[r²SCAN+rVV10] Si0.5Ge0.5(100)-2×1 with one H saturating the dangling bond of each dimer atom, etch step H2O2(g) → H2O (near the surface, with no covalent bond to it) + O (on the site's neighbour Si and a further Si), with the surface's Si-Si parted (the first reaction of H2O2 near the Ge-Si back bond of (*Ge)(*Si)(*SiH)GeH), near the site: one Si that starts bonded to Si at 2.34, Si at 2.36, Si at 2.39 and Ge at 2.40 Å, 1.22 nm² cell (remark: one random arrangement of the alloy): difference in outward supercell dipole between the transition state and the starting surface (TS minus surface) = 0.04 e Å, Hirshfeld atomic charge q(Si) of the reacting atom at the TS = 0.06 e, dipole change Δμ per cell along the outward surface normal (adsorbed-product state minus starting surface) = -0.08 e Å
[r²SCAN+rVV10] hydroxylated α-Al2O3(0001), with 15.3 bridging OH per nm², reaction O-H* + Pt(acac)2 → O-Pt(acac)* + Hacac (first ligand exchange), 1.37 nm² supercell: change in outward dipole moment per cell from the pre-reaction to the post-reaction surface (any gaseous product removed) = 0.19 e Å
[r²SCAN+rVV10] β-Si3N4(0001) with 6.0 × 10¹⁴ OH/cm² and 6.0 × 10¹⁴ NH/cm², etch step (*N)2Si(OH)2 + H2O(g) + H2O(g) → (*N)Si(OH)3 + *NH + H2O(g) (H2O breaking the Si-N back bond, with a second H2O as the proton's relay; once the site has reacted with 1 H2O; the site also has a dative bond to *NH2), 1.50 nm² surface cell (remark: the saddle covers only part of the step; the surface is metastable, as it has a lower form): difference in outward supercell dipole between the transition state and the starting surface (TS minus surface) = 0.33 e Å
[r²SCAN+rVV10] a-SiO2 (4.1 OH/nm²), etch step (*O)SiF3 + CHF3(g) → *OCHF2 + SiF4(g) (CHF3 breaking the last Si-O back bond; once the site has reacted with 2 HF), Si site, reactant r(Si-F) = 1.56, 1.57, 1.57 Å and r(Si-O) = 1.60 Å, rupture of the 1.60 Å bond, A_cell = 1.45 nm² (remark: one patch of a glass that a learned potential made; one site of one small amorphous model; the surface is metastable, as it has a lower form): change in outward dipole moment per cell after the reaction step and removal of any gaseous product, relative to the surface before the step = -0.06 e Å
[r²SCAN+rVV10] a-InGaZnO4 (6.9 OH/nm²), reaction O-H* + W(NtBu)2(NMe2)2 → O-W(NtBu)2(NMe2)* + HNMe2 (first ligand exchange), 1.16 nm² supercell (remark: one patch of a glass that a learned potential made): change in outward dipole moment per cell from the pre-reaction to the post-reaction surface (any gaseous product removed) = 0.21 e Å
[r²SCAN+rVV10] amorphous Ta2O5 with 4.7 OH per nm², etch step *Ta + *OH + HF(g) + NH3(g) → *Ta-F + H2O(g) + NH3(g) (HF turning OH into H2O, with NH3 as the proton's relay), at a site with one Ta that starts bonded to O at 1.88, O at 1.89, O at 1.90, O at 1.91 and O at 2.05 Å, 1.27 nm² cell (remark: one patch of a glass that a learned potential made; the surface is metastable, as it has a lower form): change in outward dipole moment per cell after the reaction step and removal of any gaseous product, relative to the surface before the step = -0.30 e Å
[r²SCAN+rVV10] (111)-oriented germanium in which every top surface atom carries one Br atom, etch step (*Ge)3GeBr + H(g) → (*Ge)2GeHBr + *Ge• (H• breaking the Ge-Ge back bond), 1.25 nm² surface cell: dipole change Δμ per cell along the outward surface normal (adsorbed-product state minus starting surface) = 0.01 e Å
[r²SCAN+rVV10] (10-10) surface of AlN with one OH bonded to each outermost aluminum atom and one H to each outermost nitrogen atom, etch step *Al + *OH + HF(g) + NH3(g) → *Al-F + H2O(g) + NH3(g) (HF turning OH into H2O, with NH3 as the proton's relay), 0.93 nm² surface cell (remark: the surface is metastable, as it has a lower form): change in outward dipole moment per cell after the reaction step and removal of any gaseous product, relative to the surface before the step = -0.11 e Å
[r²SCAN+rVV10] hydrogen-passivated Si(100)-2×1 surface with one H bonded to each dimer Si atom, reaction Si-H* + In(acac)3 → Si-In(acac)2* + Hacac (ligand exchange on a hydrogen-ended surface), 1.18 nm² supercell (remark: crowded by its periodic images): transition-state shift in the cell's outward dipole with respect to the surface before the reaction step = 0.71 e Å, Hirshfeld atomic charge q of the Si reaction center at the transition state = 0.02 e, Hirshfeld atomic charge q of the H reaction center at the transition state = 0.00 e, Hirshfeld atomic charge q of the In reaction center at the transition state = 0.60 e
[r²SCAN+rVV10] hydroxylated monoclinic ZrO2(-111) with 2.3 terminal OH, 2.3 bridging OH and 2.3 H2O per nm², etch step *Zr + *OH + HF(g) + NH3(g) → *Zr-F + H2O(g) + NH3(g) (HF turning OH into H2O, with NH3 as the proton's relay), 1.33 nm² surface cell (remark: the saddle covers only a later part of the step): difference in outward supercell dipole between the transition state and the starting surface (TS minus surface) = 0.46 e Å
[r²SCAN+rVV10] diamond(100)-(2×1) with 1 H per dimer carbon (2 per dimer), etch step (*C)2(*CH)CH + H2O(g) → (*C)2CH(OH) + *CH2 (H2O breaking the C-C dimer bond), 1.01 nm² surface cell (remark: the saddle may be that of another motion): difference in outward supercell dipole between the transition state and the starting surface (TS minus surface) = -0.63 e Å
[r²SCAN+rVV10] H:Si(001)-2×1, neutral Sb atom on Si's site, 2.36 nm² supercell (remark: a state is metallic, and so sensitive to the k-mesh): change in the cell's outward dipole (with Sb in the top atomic layer, from the slab with Sb in the ninth atomic layer) = 0.62 e Å, change in the cell's outward dipole (with Sb in the third atomic layer (between the dimer rows), from the slab with Sb in the ninth atomic layer) = 0.38 e Å, change in the cell's outward dipole (with Sb in the third atomic layer (under a dimer row), from the slab with Sb in the ninth atomic layer) = 0.38 e Å, change in the cell's outward dipole (with Sb in the fourth atomic layer (between the dimer rows), from the slab with Sb in the ninth atomic layer) = 0.40 e Å, change in the cell's outward dipole (with Sb in the fourth atomic layer (under a dimer row), from the slab with Sb in the ninth atomic layer) = 0.39 e Å, change in the cell's outward dipole (with Sb in the sixth atomic layer, from the slab with Sb in the ninth atomic layer) = 0.22 e Å
[r²SCAN+rVV10] clean InP(110), etch step HCl(g) → Cl (on 1 In) + H (on 1 P) (HCl splitting its H-Cl bond, starting over In and P), 1.47 nm² surface cell: dipole change Δμ per cell along the outward surface normal (adsorbed-product state minus starting surface) = -0.23 e Å
[r²SCAN+rVV10] hydroxylated bixbyite In2O3(111), with 3.4 bridging OH per nm², reaction O-H* + SiCl4 → O-SiCl3* + HCl (first ligand exchange), 1.78 nm² cell: change in outward dipole moment per cell from the pre-reaction to the post-reaction surface (any gaseous product removed) = -0.36 e Å
[r²SCAN+rVV10] clean bixbyite Y2O3(111) surface, etch step *OH + *OH → *O + H2O(g) (H2O forming from OH and a neighbouring OH; once the site has reacted with 2 HBr), 1.94 nm² surface cell (remark: the saddle may be that of another motion): difference in outward supercell dipole between the transition state and the starting surface (TS minus surface) = -0.03 e Å